Calculated properties

Formula & Symmetry & Functional & Volume per atom [Å3/atom] \\
\hline
V₄MoCr₃ & Pmmm & r2SCAN & 13.1 \\
MnCrS₄ & C2/m & r2SCAN+rVV10 & 17.5 \\
Nb₂CoGa₃ & P6₃/mmc & r2SCAN & 14.6 \\
Na₃MnIn₃Br₈ & R3̄m & r2SCAN+U+rVV10 & 31.2 \\
YZr5Al3 & P63/mcm & r2SCAN & 21.3 \\
TiIBr & Pmn2₁ & r2SCAN+U+rVV10 & 31.1 \\
CaMoF6 & C2/m & r2SCAN+U & 17.8 \\
Sc₂Ir₅GeB₂ & P4/mbm & r2SCAN & 13.4 \\